Computed values

formula; space group; theory; remark; result
Cr3Ru13Si16; R3, no. 146; r2SCAN meta-GGA; -; "maximum local magnetic moment 2.06 Bohr magnetons; net magnetization 0.17 T; absolute DOS spin polarization at EF 70 %; energy by which FM order is favored over the best competing order 5 meV per magnetic atom"
B2CoOs4ScTa2; P4/mbm, no. 127; r2SCAN meta-GGA; the magnetic order is undecided; "maximum local magnetic moment 0.64 Bohr magnetons; net magnetization 0.00 T; absolute DOS spin polarization at EF 0.00 %; energy by which FM order is favored over the best competing order -0.2 meV per magnetic atom"
Br3Cl3Cs2NiTl; I4/mmm, no. 139; r2SCAN meta-GGA; -; "maximum local magnetic moment 1.50 Bohr magnetons; net magnetization 0.00 T; energy by which FM order is favored over the best competing order -87 meV per magnetic atom"
Ag38Al5Sc29Ta8; I-42m, no. 121; r2SCAN meta-GGA; the magnetic order is undecided; "maximum local magnetic moment 0.08 Bohr magnetons; net magnetization 0.00 T; absolute DOS spin polarization at EF 1 %; energy by which FM order is favored over the best competing order 1 meV per magnetic atom"
FeScGaAlN4; P21; r2SCAN meta-GGA; -; "maximum local magnetic moment 3.50 Bohr magnetons; net magnetization 0.00 T; energy by which FM order is favored over the best competing order -215 meV per magnetic atom"
CoRuTe6W; P6_3mc, no. 186; r2SCAN+rVV10; the magnetic order is undecided; "maximum local magnetic moment 0.47 Bohr magnetons; net magnetization 0.03 T; absolute DOS spin polarization at EF 21 %; energy by which FM order is favored over the best competing order 0.0 meV per magnetic atom"
CoSiY; P4/nmm, no. 129; r2SCAN meta-GGA; -; "maximum local magnetic moment 0.93 Bohr magnetons; net magnetization 0.00 T; absolute DOS spin polarization at EF 0.00 %; energy by which FM order is favored over the best competing order -17 meV per magnetic atom"
Y3Co13B2; P6/mmm; r2SCAN meta-GGA; -; "maximum local magnetic moment 1.92 Bohr magnetons; net magnetization 0.88 T; absolute DOS spin polarization at EF 67 %; energy by which FM order is favored over the best competing order 4 meV per magnetic atom"
Mn3CoIr4; P-3m1; r2SCAN meta-GGA; -; "maximum local magnetic moment 3.53 Bohr magnetons; net magnetization 0.00 T; absolute DOS spin polarization at EF 0.00 %; energy by which FM order is favored over the best competing order -237 meV per magnetic atom"
O4SiV2; Fddd, no. 70; r2SCAN+U; -; "maximum local magnetic moment 2.20 Bohr magnetons; net magnetization 0.00 T; energy by which FM order is favored over the best competing order -106 meV per magnetic atom"
HgMg6O8; Fm-3m, no. 225; r2SCAN meta-GGA; -; "maximum local magnetic moment 0.40 Bohr magnetons; net magnetization 0.00 T; energy by which FM order is favored over the best competing order -66 meV per magnetic atom"
CrO5Ru; P2_1, no. 4; r2SCAN+rVV10; -; "maximum local magnetic moment 1.12 Bohr magnetons; net magnetization 0.00 T; energy by which FM order is favored over the best competing order -84 meV per magnetic atom"
CoGe3Pd5; P-62m, no. 189; r2SCAN meta-GGA; -; "maximum local magnetic moment 1.46 Bohr magnetons; net magnetization 0.12 T; absolute DOS spin polarization at EF 40 %; energy by which FM order is favored over the best competing order 4 meV per magnetic atom"
Be2MnSb; P4/nmm, no. 129; r2SCAN+rVV10; -; "maximum local magnetic moment 3.10 Bohr magnetons; net magnetization 0.00 T; absolute DOS spin polarization at EF 0.00 %; energy by which FM order is favored over the best competing order -217 meV per magnetic atom"
BeCrMnO4; P2_1/c, no. 14; r2SCAN+U; -; "maximum local magnetic moment 3.39 Bohr magnetons; net magnetization 0.72 T; energy by which FM order is favored over the best competing order -18 meV per magnetic atom"
Fe2S5SbSc; P2_1/c, no. 14; r2SCAN+rVV10; -; "maximum local magnetic moment 3.39 Bohr magnetons; net magnetization 0.00 T; energy by which FM order is favored over the best competing order -63 meV per magnetic atom"